Computed values

amorphous InGaZnO4 (cooled at 3 K/ps), Ga atom (bonded to 4 O; 3.93 Å from the defect) at an O vacancy holding two H (charge 0; as two H on metals; the missing O was bonded to 2 In and 2 Zn; nearest metals In at 2.0 Å, Zn at 2.0 Å, Zn at 2.2 Å, In at 2.7 Å and Ga at 3.3 Å)
functional: HSE06 on r2SCAN geometries
remark: such values missed their lab check; a learned potential made the glass
C_Q (e²qQ/h) of ⁷¹Ga: -21.1 MHz

amorphous oxide of In and Zn in the atomic ratio 5:1, In atom (bonded to 6 O; 3.26 Å from the defect) at interstitial H (charge -1; as a hydroxyl; nearest metals Zn at 2.5 Å, In at 2.7 Å, In at 2.9 Å, In at 2.9 Å and In at 3.1 Å)
functional: DFT-r2SCAN
remark: not checked against measurements; a learned potential made the glass; it may ionize in a larger cell; metals trap two of the electrons, and in HSE06 such forms are almost never as stable as charge +1; includes a lasting rearrangement of the glass; without the cell's charged background, about 0.2 eV higher per unit of positive charge; with the core hole its sign may differ
In 1s binding energy shift in the initial-state approximation, relative to the In mean in the pristine film: -0.30 eV
initial-state In 1s core-level binding energy shift relative to the same atom in the defect-free structure: 0.09 eV

(2×2) adatom and rest-atom reconstruction of bare Si(111), surface Si atom (bonded to 4 Si; 2.1 Å below the adsorbate-free surface's top heavy atom; one of 2 alike) beside reacted HF (split into F (on Si) and H (on Si)), θ = 0.65 nm⁻²
functional: HSE06 ΔSCF on r2SCAN+rVV10 geometries
remark: the real surface's full reconstruction is left out; other products may be lower
Si 2p3/2 core ionization energy (relative to the vacuum level of the surface with no adsorbate, calibrated using one experimental peak): 103.93 eV
EB(Si 2p3/2) − EB(substrate Si 2p3/2): -0.18 eV

InAlP2 [P-4m2, tetragonal], Pd_Al defect, using elemental reference phases for the atomic chemical potentials
functional: rev-vdW-DF2 with HSE06 band edges
remark: not checked against measurements
defect formation energy E^f for a mid-gap Fermi level: 2.08 eV
q minimizing the formation energy E_f(q) at EF = Eg/2 above the VBM: -1 e

α-cristobalite SiO2(101) with 4.9 single silanols per nm², reaction O-AlMe(OiPr)* + H2O → O-AlMe(OH)* + iPrOH (co-reactant's ligand exchange; following O-H* + AlMe2(OiPr) → O-AlMe(OiPr)* + CH4; the grafted Al is bonded to one O and one OH of the surface), 1.63 nm² cell
functional: RPBE//r2SCAN+rVV10
remark: not checked against measurements
reaction energy from separated reactants to separated products: 0.13 eV
final-state energy with the by-product desorbed, referenced to the isolated reactants (best site found): -0.20 eV
energy of reaction with all products still adsorbed, relative to the isolated reactants: -0.50 eV
desorption energy E_des of the gaseous product: 0.63 eV

amorphous 1:1:2 indium-gallium-zinc oxide, Zn atom (bonded to 4 O; 2.52 Å from the defect) at an O vacancy holding two H (charge +2; as one H on metal and a hydroxyl; the missing O was bonded to 2 In and 2 Zn; nearest metals Zn at 1.9 Å, In at 2.2 Å, In at 2.5 Å, Zn at 2.6 Å and Ga at 3.3 Å)
functional: LAK on r2SCAN geometries
remark: such values missed their lab check; a learned potential made the glass
⁶⁷Zn NQCC (C_Q): 19.4 MHz

HfO2 [Pca2_1, orthorhombic], Ta_Hf–Sr_Hf center, charge -2, spin 1/2, about C1 symmetry, nucleus: Hf with 7 O at 2.03 to 2.25 Å, 3.37 Å from the atom with the most spin
functional: DD-PBE0 on HSE06 geometries
remark: the electron may be partly the host's own
Voronoi atomic spin population ρ: 0.007 electrons

restructured variant of non-crystalline Si3N4 carrying both NH and F, one impact of a neutral 25 eV Ne atom, normal incidence, aim point 0.1 Å from the highest-lying Si, line–atom distances 0.69 Å (F, 0.6 Å above top) and 0.10 Å (Si, 0.8 Å below top), 0 K slab
functional: DFT-r2SCAN
remark: not checked against measurements; one trajectory, not a mean; a learned potential made the glass
post-impact energy of the relaxed slab and all species leaving it, kinetic energy excluded, with respect to the original slab and the isolated projectile: 4.18 eV

reaction 3/2 [Al(N(CH3)2)3]2(g) + Ni(CH2CHCH2)Cp(g) → NiAl(s) + Al(N(CH3)2)2Cp(g) + Al(CH2CHCH2)(N(CH3)2)2(g) + 5 CH3NCH2(g) + 5/2 H2(g)
functional: ωB97M-V with measured sublimation enthalpies and rev-vdW-DF2's formation energy of the solid
remark: this method missed its lab check
ΔHr at 298 K: 7.64 eV

vitreous SnO2, reaction Sn-O + H2O → Sn-OH + H-O of one molecule with one Sn-O bond, single 2.05 Å bond picked for low TS energy, attacked Sn 5-fold coordinated by O, leaving O 3-fold coordinated by Sn with its other bonds at 106° and 126° to this one
functional: PBE0-D3(BJ) on r2SCAN+rVV10 geometries
remark: not checked against measurements; a learned potential made the glass; other bonds change too; the search is unsure in glasses with a metal
energy of the unreacted molecule adjacent to the bond vs. the isolated molecule and guest-free glass: -0.83 eV

aqueous cleavage of the Si-Si bond of SiH-Si at a corner of a ten-atom cage cut from silicon and capped with H, as on a (111) face (a cluster model of silicon) by acid hydrolysis with H3O⁺, direct mechanism with no adduct intermediate, 3 additional explicit waters, etchant concentration 1 mol/L
functional: r2SCAN-D4/SMD//B3LYP-D4
remark: this method missed its lab check; the change with temperature is unreliable; probably too high, as the hydronium must stay beside the bond
common logarithm of the transition-state theory (TST) rate per bond per second in 1 molar etchant at 80 °C: -16.9
common logarithm of the transition-state theory (TST) rate per bond per second in 1 molar etchant at 160 °C: -13.1

amorphous oxide of In and Zn in the atomic ratio 1:5, O atom (neighbours Zn at 1.97 Å (which has 4 O), Zn at 1.98 Å (5 O), Zn at 2.07 Å (4 O), In at 2.16 Å (5 O); 2.86 Å from the defect) at an O vacancy (charge +2; the missing O was bonded to 2 In and 2 Zn; nearest metals In at 1.8 Å, Zn at 2.2 Å, Zn at 2.5 Å, In at 2.9 Å and Zn at 3.2 Å), broadened by 1 eV, energy scale aligned to the experimental peak of ZnO
functional: r2SCAN with half a core hole
remark: such values missed their lab check; a learned potential made the glass
oxygen K-edge absorption peak energy (5th of 5 peaks): 544.6 eV

4H-SiC, N_i–S_C center, 4H polytype, charge +1, C1 symmetry, local vibrational mode: the 2nd highest of 2 found about its light atoms
functional: HSE06 at r2SCAN's lattice
remark: may lie within the host's longitudinal optical band
harmonic vibrational wavenumber: 995 cm-1

Ta [P42/mnm], interstitial S, under 1 bar of S2, if no compound forms
functional: r2SCAN+rVV10 on rescaled r2SCAN geometries
remark: not checked against measurements; beyond the dilute limit, so only a formal value
common logarithm of the equilibrium S-to-host atom ratio in solid solution at 100 °C: 12.8
common logarithm of the equilibrium S-to-host atom ratio in solid solution at 400 °C: 4.6
common logarithm of the equilibrium S-to-host atom ratio in solid solution at 800 °C: 0.8

alpha-Al2O3, Hf_Al–C_O center, charge state -1
functional: DFT-r2SCAN
remark: such values missed their lab check, which had only other elements
initial-state Al 2p ΔBE referenced to the defect-free host (1 atom, distance to defect center 2.2 Å, algebraic minimum over 2 nonequivalent sites at that distance): -1.28 eV
initial-state chemical shift of the aluminum 2p binding energy, referenced to the perfect lattice, for the atom with the higher value of 2 distinct kinds lying 2.2 Å from the centre of the defect: -1.13 eV
initial-state ΔBE(Al 2p) vs. defect-free crystal (single atom at r = 2.6 Å from defect center): -1.36 eV

amorphous oxide of Ga and Zn in the atomic ratio 1:5, O atom (bonded to 3 Zn; to 4 Zn without the defect; 3.21 Å from the defect) at an O vacancy (charge +2; the missing O was bonded to 2 Ga and 1 Zn; nearest metals Zn at 2.3 Å, Ga at 2.9 Å, Ga at 2.9 Å, Zn at 3.0 Å and Zn at 3.2 Å)
functional: LAK on r2SCAN geometries
remark: such values missed their lab check; a learned potential made the glass; includes a lasting rearrangement of the glass
¹⁷O QCC (C_Q): 3.75 MHz

Al2SbAs [P-4m2, tetragonal], Zn_Al defect, ordered phase of the alloy
functional: r2SCAN+rVV10
Q_Bader(Zn), q = 0: 0.47 e
Q_Bader(Zn), q = -1: 0.47 e

carbon substituting for silicon with added hydrogen close to the interface of SiO2 with the (0001) and (000-1) faces of 4H-SiC, 1.4 Å from the SiO2/4H-SiC(000-1) C-face interface (interface 2), on the 4H-SiC side
functional: DFT-r2SCAN
remark: one site in one model; a metastable level in HSE06; includes a wider rearrangement of the stack; its depth differs with its charge; the same calculation in HSE06 missed its lab check
defect level (+3/+2) above EV of 4H-SiC: 0.76 eV

bixbyite In2O3, B_In defect, C2-symmetric In site, q = +3, 1 unpaired electron(s), off-centre B, no free-carrier scattering, 1×10²⁰ cm⁻³
functional: PBEsol (partly with r2SCAN force constants) + T-matrix and Boltzmann transport
remark: the same calculation in r2SCAN missed its lab check on dopants that give free carriers; the defect's scattering is probably a little low; leaves out scattering by the defect's spin or reorientation; rough, as an atom is too loosely held to be harmonic
κL (300 K, boundary MFP 20 nm): 2.81 W/m-K
κL (300 K, boundary MFP 100 nm): 4.12 W/m-K
κL (300 K, boundary MFP 1000 nm): 6.57 W/m-K

hydroxylated hexagonal La2O3(0001), with 10.0 OH per nm², etch step HCl(g) → Cl (on 2 La) + H (on 1 OH) (HCl splitting its H-Cl bond, starting over La and O), 1.20 nm² cell
functional: r2SCAN+rVV10
remark: not checked against measurements; the surface has many forms, and lower ones may exist; the surface is metastable, as it has a lower form
E(product) − E(separated reactants): -1.60 eV

GaAl3P4 [P-43m, cubic], Ru_Al defect, ordered phase of the alloy
functional: DFT-HSE06
remark: a charge may not be stable
lowest stable charge state: -2 e

hydroxyl-covered anatase TiO2(001) with a terminal OH density of 4.7 × 10¹⁴ cm⁻², F atom (in F3Ti; bonded to Ti; one of 3 alike) of the adsorbed product of the step O-H* + TiF4 → O-TiF3* + HF, θ = 0.78 nm⁻²
functional: HSE06 ΔSCF on r2SCAN+rVV10 geometries
remark: not checked against measurements; the real surface's full reconstruction is left out; the product may have lower forms
ΔBE(F 1s) vs. F bonded to Ti in TiF4(g): -2.79 eV

Ta-doped β-Ga2O3 (C2/m, 4.17% of Ga sites substituted, 1.6×10²¹ cm⁻³), periodically repeated neutral dopants, site with 6 O neighbors and point symmetry m, r2SCAN lattice constants of the pristine host, no SOC
functional: HSE06 on r2SCAN geometries
remark: this method missed its lab check
theoretical dopant-induced band-gap change ΔEg between host-derived band edges: -0.024 eV

Ru(0001)-(2×2)-O (hcp hollow, 1/4 ML), gain peak (mostly the antisymmetric C-H stretch of CH3 bonded to Pt; the lower in wavenumber of 2 such) in the infrared difference spectrum (after less before, reacting groups only, field normal to the surface, 20 cm-1 line width) of the step Pt(MeCp)Me3 → C9H15Pt* + H* (Pt(MeCp)Me3 dissociates at a C-H bond of the ring's methyl), 1.0 nm² supercell
functional: r2SCAN+rVV10
remark: such values missed their lab check in r2SCAN+rVV10; the product may have lower forms
ω_harm: 3090 cm-1